| Compound | Symmetry | System | Method | Remark | ¹⁴N nuclear quadrupole coupling constant [MHz] |
|---|---|---|---|---|---|
| wurtzite AlN | P6₃mc | calcium–zinc defect pair (Ca_{Al}–Zn_{Al}), charge -1, spin 1/2, about Cs symmetry, nucleus: N with 4 Al at 1.86 to 1.91 Å, 2.79 Å from the atom with the most spin, mean of 2 alike | DD-PBE0 on HSE06 geometries | the sign means little, as η is near 1 | -0.19 |